Compound; Symmetry; System; Method; Result; measured
intermetallic MgAuIn; F-43m; -; r2SCAN meta-GGA; "calculated density 8.31 g/cm³; E_hull (compound itself excluded from the hull) -37 meV/atom; cohesive energy per atom 2.97 eV per atom; D(EF) 0.38 per eV per atom"; -
CsFeO₄Si; Pna2₁; -; r2SCAN meta-GGA; "calculated density 3.84 g/cm³; E_hull (compound itself excluded from the hull) -28 meV/atom; cohesive energy per atom 5.44 eV per atom"; -
lanthanum scandium oxide La₃ScO₆; R-3; -; r2SCAN meta-GGA; "calculated density 5.61 g/cm³; E_hull (compound itself excluded from the hull) 44 meV/atom; cohesive energy per atom 7.00 eV per atom"; -
rubidium oxide Rb₂O; Pnma; -; r2SCAN meta-GGA; "calculated density 4.35 g/cm³; E_hull (compound itself excluded from the hull) 18 meV/atom; cohesive energy per atom 2.49 eV per atom"; "Rb2O (Fm-3m): cohesive energy 2.58 eV per atom (heats of formation); Rb2O (cubic, Fm-3m): density 4 g/cm³ (298 K)"
RbFeAl2F9; Cmmm; element: Fe; PBEsol+U+V; "average Hubbard interaction ⟨U⟩ by the linear-response (LR) method 7.12 eV; mean extended Hubbard parameter V for metal–ligand pairs (linear response) 1.26 eV; fraction of d character at the top of the valence band in PBEsol+U+V 92 %"; -
rubidium potassium bromide RbK₂Br₃; I4/mmm; -; r2SCAN+rVV10; heat of formation -1.97 eV per atom; -
AsFe₂LiO₆; R3; -; r2SCAN+U; "calculated density 4.99 g/cm³; E_hull (compound itself excluded from the hull) 55 meV/atom"; -
lutetium ruthenium silicide LuRuSi; Pnma; -; DFT (PBE); atomic volume 17.3 Å³ per atom; -
ClO₈Si₂Y₃; Pnma; -; r2SCAN meta-GGA; heat of formation -3.51 eV per atom; -
intermetallic LaMg₂Ni₉; R-3m; -; DFT (PBEsol); net magnetic moment μ 0.00 μB per atom; -
BRbSe₃; P2₁/c; -; HSE06 hybrid DFT; calculated E_gap 2.50 eV; -
bismuth manganese sulfide Bi₂Mn₂S₅; R-3m; -; HSE06 hybrid DFT; heat of formation -0.68 eV per atom; -